DFT results

Task: estimate the r²SCAN+rVV10 result for PtSrGe (P2_13, No. 198).
Answer: E_f -0.97 eV atom⁻¹

Q: What does DD-RSH-CAM give for Ca3Li4P4 (Immm, No. 71)?
A: The theoretical Eg is 0.68 eV.

Task: estimate the AMSET without the carriers' screening of phonons (r²SCAN's bands fitted to HSE06's, with spin-orbit coupling) result for Sc3InS6 (R3).
Answer: electron mobility at 600 K (AMSET) 6 cm²/(V s), peak n-type thermoelectric power factor S²σ at 600 K from AMSET 9.1 μW/(cm K²), thermoelectric power from AMSET for 10¹⁹ electrons/cm³ at 600 K -469 uV/K, maximum figure of merit zT under electron doping at 600 K using an assumed lattice thermal conductivity 0.43, μe (AMSET, 600 K, second-best axis) 7 cm²/(V s) and polar optical phonon scattering rate of electrons in the pure crystal at 600 K 281.5 per ps

Task: estimate the DFT-HSE06 result for Ca2Ta2O7 (Fd-3m).
Answer: theoretical Eg 3.85 eV

Task: estimate the DFT-HSE06 result for AgLaO2 (R-3m, No. 166).
Answer: theoretical Eg (direct) 4.28 eV

Q: What does DFT-r2SCAN give for Sn4Zr8CN3 (P-3m1, No. 164)?
A: The shear modulus G is 80 GPa and the Young's modulus is 203 GPa.

Task: estimate the r²SCAN+rVV10 result for In5Se8 (F-43m, No. 216).
Answer: volumetric mass density 5.77 g/cm3, E_hull (compound itself excluded from the hull) 62 meV atom⁻¹, E_coh 3.27 eV atom⁻¹ and electronic DOS g(EF) 0.80 per eV per atom

Task: estimate the DFT-r2SCAN result for Fe4MnTi (F-43m, No. 216).
Answer: volumetric mass density 7.02 g/cm3, E_hull (compound itself excluded from the hull) -8 meV atom⁻¹, E_coh 4.55 eV atom⁻¹ and electronic DOS g(EF) 0.43 per eV per atom

Q: What does DFT-HSE06 give for NbTi3La3Ba2O15 (P3c1, No. 158)?
A: The theoretical Eg is 4.34 eV.

Q: What does AMSET, without screening, in r²SCAN with spin-orbit coupling give for Cu2SiS3 (Cmc2_1, No. 36) (temperature: 600, carriers: electrons, doping: 19)?
A: The electron mobility at 600 K (AMSET) is 39 cm²/(V s), the thermoelectric power from AMSET for 10¹⁹ electrons/cm³ at 600 K is -421 uV/K and the peak n-type thermoelectric power factor S²σ at 600 K from AMSET is 17.5 μW/(cm K²).

Task: estimate the DFT-r2SCAN result for RuCo2Sc6 (Immm, No. 71).
Answer: volumetric mass density 4.80 g/cm3, E_hull (compound itself excluded from the hull) 56 meV atom⁻¹, E_coh 4.68 eV atom⁻¹ and electronic DOS g(EF) 0.57 per eV per atom

Task: estimate the DFT-r2SCAN result for NaCaNdF6 (P3) (remark: 4f moments left out).
Answer: magnetic moment 0.00 μB per atom